Computed values

Zn5Be2S4Se3 (space group R3m, #160), bismuth replacing selenium (site 1 of 3), on 1 of 9 sublattice sites by DFT-HSE06 (remark: doubtful: a missing or small moment may come from starting with too little spin, or none) -> computed widest gap near the Fermi level 1.445 eV, net spin moment of the cell 0.000 μB, largest spin moment on one atom 0.000 μB
Sn2AgScSe4 (space group P2/m, #10), neutral vacant tin site (site 1 of 2), 32-atom supercell, referenced to the pure elements by DFT (LDA) (remark: doubtful: it includes the strain energy of another functional's geometry) -> formation energy -0.17 eV
zirconium dioxide (ZrO2) (space group P4_2/nmc, #137), cadmium replacing zirconium, on 1 of 16 sublattice sites by DFT-r2SCAN -> lattice constant a 3.616 Å, lattice constant c 5.227 Å, mean distance from the doped site to its 4 nearest neighbours 2.190 Å, change in volume per atom 0.805 %
Ca6GeO8 (space group Fm-3m), neutral Ge interstitial, 30-atom cell by DFT-r2SCAN -> largest shift of a host atom 0.655 Å
Pb3SrGe2Se8 (space group C2, #5) by PET-OMAD-S (machine-learned potential) -> bulk modulus 25 GPa
NbMo3 (space group P4/mmm), Hf substituting for Nb, 1 in 8 by PET-OMAD-S (machine-learned potential) -> substitution energy 0.15 eV
Nb2TiSi5Ge (space group C2, #5) by DFT-r2SCAN -> volume 14.6 Å³/atom
Zn3CdHg2S6 (space group P1) by PET-OMat-S (machine-learned potential) -> bulk modulus 58 GPa
ordered BeGe0.5Si0.5P2 (space group I-4, #82) by DFT-r2SCAN -> electron effective mass 0.33 m_e
ordered Ta3W0.5Mo0.5 (space group I4/mmm, #139), (100)-oriented surface, t_film = 4.6 Å by DFT-PBEsol (remark: doubtful) -> density of states within about 0.2 eV of the Fermi level 1.487 states/eV per atom
Sr2Au2Bi (space group Cmmm), (110) surface, 9.0 Å film by optB88-vdW -> work function 2.91 eV
AlKFr2Cl6 (space group Fm-3m, #225), cesium replacing potassium, on 1 of 4 sublattice sites by DD-r²SCANH -> computed widest gap near the Fermi level 7.824 eV, computed gap between filled and empty levels 7.824 eV
AuYO2 (space group P6_3/mmc, #194), (10-10)-oriented surface, t_film = 15.3 Å by DFT (LDA) (remark: doubtful: it includes the strain energy of another functional's geometry) -> surface energy 0.97 J/m2
IrV11 (space group Immm, #71) by DFT-PBEsol -> volume 12.9 Å³/atom
SrMgAg (space group P4/nmm), (100) surface, 11.3 Å film by TM -> density of states within about 0.2 eV of the Fermi level 0.630 states/eV per atom
Pb6SSe3Te2 (space group C2/m, #12), chlorine replacing selenium (site 2 of 2), Cl doping level: 11.1% by DFT-r2SCAN -> lattice constant a 7.684 Å, lattice constant b 13.37 Å, lattice constant c 7.726 Å, mean distance from the doped site to its 6 nearest neighbours 3.226 Å, change in volume per atom 0.904 %